According to transition-state theory on ωB97M-V//r2SCAN+rVV10, the reaction SnH3* → SnH* + H2(g) (elimination from an adsorbed fragment; the group's H leaves with one of its own H atoms) at the two atoms of one dimer (Si-SnH3 and Si-H) on otherwise H-covered Si(001)-2×1 (2.36 nm² cell) (remark: not checked against measurements; a higher saddle may lie on the way; a lower path may exist; the surface rearranged as it relaxed) has a log10(k/s⁻¹) at 400 °C of 1.5, a log10(k/s⁻¹) at 600 °C of 4.1, a log10(k/s⁻¹) at 800 °C of 5.8 and a log10(k/s⁻¹) at 1000 °C of 6.9.
At the transition-state theory on HSE06-D3(BJ)//r2SCAN+rVV10 level, the reaction O-InMe2* + H2O → O-InMe(OH)* + CH4 (co-reactant's ligand exchange; following O-H* + InMe3 → O-InMe2* + CH4; the grafted In is bonded to one O and one OH of the surface) on silanol-terminated SiO$_2$(101) in the α-cristobalite structure, α$_{OH}$ = 4.9 OH/nm² (single silanols only) (1.63 nm² surface cell) (remark: r2SCAN+rVV10 missed its lab check on barriers) shows a log10 of the rate constant in s⁻¹ from the adsorbed state at 300 °C of 3.2 and a log10 of the rate constant in s⁻¹ from the adsorbed state at 400 °C of 4.8.
At the transition-state theory on RPBE//r2SCAN+rVV10 level, the reaction H* + H* → H2(g) (recombinative desorption) at neighbouring atoms of two dimers in one row (Ge-H and Ge-H) on H-covered Si(001)-2×1 (2.36 nm² surface cell) (remark: r2SCAN+rVV10 missed its lab check on barriers) shows a log10(k/s⁻¹) at 400 °C of 3.8, a log10(k/s⁻¹) at 600 °C of 6.2, a log10(k/s⁻¹) at 800 °C of 7.7 and a log10(k/s⁻¹) at 1000 °C of 8.8.